unmodified anatase TiO2(101), reaction Ti(acnac)* + Hacnac(g) → Ti(acnac)2* + H* (on O) (acnac = 4-iminopent-2-en-2-olate) at a top Ti atom (originally bonded to 5 O), periodic surface cell, 1.55 nm² in area by rev-vdW-DF2//r²SCAN+rVV10 (remark: not checked against measurements; a state may be metastable; crowded by its periodic images; the last uptake includes an O atom's return to its site) => reaction energy for uptake of the ligand -0.36 eV
fluorinated (-111)-oriented slab of monoclinic ZrO2 with 18.0 × 10¹⁴ fluorine atoms per cm², reaction Zr* + TMEDA(g) → Zr(TMEDA)* (TMEDA = tetramethylethylenediamine) at a top Zr atom (originally bonded to 6 F; already out on the surface, 6.4 Å from its lattice site), rebuilt surface, 1.33 nm² simulation cell by rev-vdW-DF2//r²SCAN+rVV10 (remark: not checked against measurements; the surface has many rebuilt forms, and lower ones may exist; the surface is metastable, as it has a lower form) => reaction energy for uptake of the ligand -2.17 eV
GaN(0001) with 0.75 ML Cl (relative to top-layer Ga), reaction Ga* + Cl* + H2O(g) → Ga(OH)* + HCl(g) at a top Ga atom (originally bonded to 3 N and 2 Cl), periodic surface cell, 1.05 nm² in area by HSE06-D3(BJ)//r²SCAN+rVV10 (remark: not checked against measurements; the polar slab has an unscreened field) => reaction energy for uptake of the ligand 0.28 eV
ZnF2(110) surface with one added formula unit of ZnF2, reaction Zn(PMe3)* + PMe3(g) → Zn(PMe3)2* at the added Zn atom (originally bonded to 5 F), periodic surface cell, 1.65 nm² in area by RPBE//r²SCAN+rVV10 (remark: not checked against measurements; a state may be metastable) => reaction energy for uptake of the ligand -0.59 eV
GaF3(01-12) (5-fold-coordinated site), reaction Ga* + CH3CN(g) → Ga(CH3CN)* at a top Ga atom (originally bonded to 5 F), periodic surface cell, 2.01 nm² in area by rev-vdW-DF2//r²SCAN+rVV10 (remark: not checked against measurements) => reaction energy for uptake of the ligand -1.65 eV
(10-10) LaCl3 surface, reaction La(NMe2)* + Cl* + HNMe2(g) → La(NMe2)2* + HCl(g) at a top La atom (originally bonded to 8 Cl), periodic surface cell, 1.96 nm² in area by rev-vdW-DF2//r²SCAN+rVV10 (remark: not checked against measurements) => reaction energy for uptake of the ligand 1.46 eV
α-AlF3(01-12) with one added AlF3 unit, reaction Al(NH2)* + F* + NH3(g) → Al(NH2)2* + HF(g) at the added Al atom (originally bonded to 5 F), 1.92 nm² cell by rev-vdW-DF2//r²SCAN+rVV10 (remark: not checked against measurements) => reaction energy for uptake of the ligand 0.38 eV
fluorinated α-phase Al2O3(0001) with 10.2 F per square nanometre, reaction Al* + F* + CF3COOH(g) → Al(CF3COO)* + HF(g) at a top Al atom (originally bonded to 3 F and 3 O), rebuilt surface, 1.37 nm² simulation cell by rev-vdW-DF2//r²SCAN+rVV10 (remark: not checked against measurements; the surface has many rebuilt forms, and lower ones may exist) => reaction energy for uptake of the ligand -0.85 eV